{"compound": "CsTiICl2", "space_group": "P4/mmm, tetragonal", "method": "PBEsol", "remark": "doubtful: the cell and its end members may not have kept one structure", "enthalpy of mixing ΔH_mix from the Pm-3m end members CsTiCl3 and CsTiI3 [meV/atom]": 44.36}
{"compound": "CsTiI2Cl", "space_group": "P4/mmm, tetragonal", "method": "PBEsol", "remark": "doubtful: the cell and its end members may not have kept one structure", "enthalpy of mixing ΔH_mix from the Pm-3m end members CsTiCl3 and CsTiI3 [meV/atom]": 5.579}